DFT results

crystal, symmetry, method, result
Ba2NpNbO6, C2/m, r2SCAN+U, mean Bader charge (Ba) 1.57 e; mean Bader charge (Np) 2.15 e; mean Bader charge (Nb) 2.81 e; mean Bader charge (O) -1.35 e
MnAl, Pnma, r²SCAN, mean Bader charge (Mn) -0.49 e; mean Bader charge (Al) 0.49 e
Sr2FeN2, C2/m, r²SCAN, mean Bader charge (Sr) 1.40 e; mean Bader charge (Fe) 0.63 e; mean Bader charge (N) -1.72 e
Y2AuZn3, Fmmm, r²SCAN, mean Bader charge (Y) 1.70 e; mean Bader charge (Au) -1.61 e; mean Bader charge (Zn) -0.60 e
Sc3ZrNi, C2/m, r²SCAN, mean Bader charge (Sc) 1.10 e; mean Bader charge (Zr) -1.00 e; mean Bader charge (Ni) -2.23 e
Nb2NiZn3, P63/mmc, r²SCAN, mean Bader charge (Nb) 0.76 e; mean Bader charge (Ni) -0.68 e; mean Bader charge (Zn) -0.28 e
cubic antiperovskite Ba3SnN, -, r2SCAN+rVV10, mean Bader charge (Ba) 1.20 e; mean Bader charge (Sn) -1.88 e; mean Bader charge (N) -1.74 e
Ba2Au6Ga, P-3m1, r²SCAN, mean Bader charge (Ba) 1.35 e; mean Bader charge (Au) -0.54 e; mean Bader charge (Ga) 0.52 e
La2HfO5, Pnma, r²SCAN, mean Bader charge (La) 2.17 e; mean Bader charge (Hf) 2.59 e; mean Bader charge (O) -1.38 e
V14MoIr, P4/mmm, r²SCAN, mean Bader charge (V) 0.24 e; mean Bader charge (Mo) -1.11 e; mean Bader charge (Ir) -2.28 e
Ca4ZnGa2, R-3m, r²SCAN, mean Bader charge (Ca) 1.28 e; mean Bader charge (Zn) -0.97 e; mean Bader charge (Ga) -2.08 e
Ni4PtZn5, P4/mmm, r²SCAN, mean Bader charge (Ni) -0.23 e; mean Bader charge (Pt) -0.64 e; mean Bader charge (Zn) 0.32 e
Sr2BiMnS5, Cmc21, r²SCAN, mean Bader charge (Sr) 1.56 e; mean Bader charge (Bi) 1.33 e; mean Bader charge (Mn) 1.21 e; mean Bader charge (S) -1.13 e
Rh4Ir4Pt, I4/mmm, r²SCAN, mean Bader charge (Rh) 0.10 e; mean Bader charge (Ir) -0.04 e; mean Bader charge (Pt) -0.23 e
NiPd8Ag2, C2/m, r²SCAN, mean Bader charge (Ni) 0.46 e; mean Bader charge (Pd) -0.09 e; mean Bader charge (Ag) 0.13 e
Li2SrCaBr6, R3, r2SCAN+rVV10, mean Bader charge (Li) 0.91 e; mean Bader charge (Sr) 1.60 e; mean Bader charge (Ca) 1.57 e; mean Bader charge (Br) -0.83 e
MgZn2BeO4, I-42m, r²SCAN, mean Bader charge (Mg) 1.73 e; mean Bader charge (Zn) 1.24 e; mean Bader charge (Be) 1.76 e; mean Bader charge (O) -1.50 e
TiCuAl2, P4/mmm, r²SCAN, mean Bader charge (Ti) 1.03 e; mean Bader charge (Cu) -1.21 e; mean Bader charge (Al) 0.09 e
Tl2MgHgI6, R3, r2SCAN+rVV10, mean Bader charge (Tl) 0.62 e; mean Bader charge (Mg) 1.67 e; mean Bader charge (Hg) 0.45 e; mean Bader charge (I) -0.56 e
alpha1-Cr2P2O7, -, r2SCAN+U, mean Bader charge (Cr) 1.56 e; mean Bader charge (P) 3.89 e; mean Bader charge (O) -1.56 e
Zr8Co2Pd, C2/m, r²SCAN, mean Bader charge (Zr) 0.83 e; mean Bader charge (Co) -2.21 e; mean Bader charge (Pd) -2.21 e
Zr5C4N, R-3m, r²SCAN, mean Bader charge (Zr) 2.02 e; mean Bader charge (C) -2.06 e; mean Bader charge (N) -1.88 e
Y3AlVS7, P63, r²SCAN, mean Bader charge (Y) 2.05 e; mean Bader charge (Al) 2.36 e; mean Bader charge (V) 1.28 e; mean Bader charge (S) -1.40 e
LiAcOS, P4/nmm, r²SCAN, mean Bader charge (Li) 0.87 e; mean Bader charge (Ac) 2.19 e; mean Bader charge (O) -1.44 e; mean Bader charge (S) -1.63 e